DFT results

Q: What does r2SCAN-L give for a neutral Ag-on-Sn antisite (site 1 of 2) in AgSn4Sb5 (I4/mmm) (50-atom cell, from the pure elements) (remark: doubtful: it includes the strain energy of another functional's geometry)?
A: The formation energy is 0.3 eV.

Task: estimate the r²SCAN result for the (1 0 0) surface plane of orthorhombic PdAl3 intermetallic (Pnma) (6.7 Å film).
Answer: mean nearest-neighbour distance 2.498 Å, height difference between the highest and lowest nuclei in the film 5.736 Å and minimum interatomic distance 2.479 Å

Q: What does r²SCAN give for monoclinic Ti3Co3Ni2Al2 intermetallic (C2/m)?
A: The cell volume per atom is 12 Å3/atom.

Q: What does r²SCAN give for trigonal Y3PSe2 (P-3m1)?
A: The calculated bandgap energy is 0.0 eV.

Task: estimate the mBEEF result for Au2Zn3 (Fdd2) (remark: doubtful: it includes the strain energy of another functional's geometry).
Answer: ΔE_f -0.2 eV atom⁻¹

Q: What does HSE03 give for monoclinic La8Si7Ge (Cm)?
A: The calculated bandgap energy is 0.0 eV.

Q: What does r²SCAN give for a La_{Y} center (site 1 of 2) in monoclinic yttrium gallium telluride Y6GaTe5 (C2/m) (1 in 18)?
A: The mean density of states in a window of roughly ±0.4 eV centred on E_F is 0.420 states/eV per atom.

Task: estimate the GGA-PBEsol result for a neutral K vacancy (6-fold site) in K4CdBr6 (R-3c) (44-atom cell, from the pure elements).
Answer: formation energy 4.5 eV

Q: What does r²SCAN give for rhombohedral manganese gold nitride Mn2AuN (R-3m)?
A: The lattice constant a is 2.991 Å and the c lattice constant is 19.98 Å.

Q: What does MVS give for an orthorhombic strontium silver selenide SrAg5Se4(1 0 0) slab (Immm) (8.4 Å film)?
A: The ionization potential is 4.8 eV.

Q: What does r²SCAN give for a S_{N} center (site 2 of 5) in rhombohedral hafnium zirconium titanium nitride Hf3ZrTiN5 (R3m) (1 in 20)?
A: The lattice constant a is 3.202 Å, the c lattice constant is 39.13 Å, the mean dopant-site bond length (CN = 6) is 2.455 Å and the per-atom volume change ΔV/V_0 is 2.442 %.

Q: What does r²SCAN give for ScZr3N4 (Pm-3m)?
A: The calculated bandgap energy is 0.0 eV.

Q: What does GGA-PBEsol give for a monoclinic magnesium scandium selenide MgSc5Se6(0 1 0) slab (C2/m) (11.5 Å film)?
A: The workfunction is 3.2 eV.

Task: estimate the r²SCAN result for a tetragonal scandium iron phosphide ScFe4P2(0 0 1) slab (P42/mnm) (8.8 Å film) (remark: doubtful).
Answer: surface energy per unit area 1.9 J m-2

Q: What does SevenNet-0 (machine-learned potential) give for the (0 0 1) surface plane of tetragonal Mg2Y intermetallic (I41/amd) (13.8 Å film)?
A: The surface energy per unit area is 0.6 J m-2.

Q: What does r²SCAN give for Ba4HfSn2RuO12 (R-3m)?
A: The cell volume per atom is 15 Å3/atom.

Task: estimate the r²SCAN result for hexagonal BaZnGa intermetallic (P63/mmc).
Answer: mean density of states in a window of roughly ±0.4 eV centred on E_F 0.777 states/eV per atom

Q: What does PET-MAD-S 1.6+D3(BJ) (machine-learned potential) give for a Ge_{Sn} center in tetragonal copper zinc tin sulfide Cu2ZnSnS4 (P-42c) (1 in 4)?
A: The ΔE_sub is 0.1 eV.

Task: estimate the HSE result for a Ni_{In} center in a sheet of InSbGeTe4 (1 in 4) (remark: doubtful).
Answer: total spin moment m_s of the cell 1 μ_B

Q: What does HSE12s give for a thin film exposing the (001) face of magnesium cadmium oxide MgCd4O5 (about 9 Å thick) (remark: doubtful: this k-mesh is coarse for a metal)?
A: The ionization potential is 5.6 eV.

Q: What does SOGGA give for the (010) surface of MgLu2TiO6 (P21/c) (5.5 Å film) (remark: doubtful: it includes the strain energy of another functional's geometry)?
A: The surface energy per unit area is 1.4 J m-2.

Task: estimate the HSE result for monoclinic Ga6P2As3Sb (Pm).
Answer: calculated largest spacing between adjacent energy levels near the Fermi level 1.123 eV and calculated energy of the lowest unoccupied state relative to the highest occupied state 1.123 eV

Q: What does HSE give for triclinic yttrium ruthenium oxide Y7RuO12 (P-1) (far pair)?
A: The calculated largest spacing between adjacent energy levels near the Fermi level is 2.446 eV, the calculated energy of the lowest unoccupied state relative to the highest occupied state is 2.446 eV, the total spin moment m_s of the cell is 2 μ_B and the max. atomic spin moment m_s is 0.766 μ_B.

Q: What does HSE give for a tetragonal IrCs2Cl4Br2(1 0 0) slab (I4/mmm) (14.8 Å film) (remark: doubtful: the cells may be in different spin or electronic states, so their differences needn't come from the stated change)?
A: The ionization potential is 7.1 eV.